DFT results

| Formula | Space group | Functional | Remark | Energy relative to the composition-weighted average of Sr2NbTiO6 and Sr2SnTiO6 in their P4/mmm forms [meV/atom] |
|---|---|---|---|---|
| tetragonal Sr4NbSnTi2O12 | I4/mmm, tetragonal | DFT (LDA) | doubtful: the cell and its end members may not have kept one structure | 9.234 |